DFT results

Compound, Symmetry, System, Method, Surface energy [J/m2]
CaY3, P-6m2, "(11-20) surface, 5.4 Å film", r²SCAN, 0.91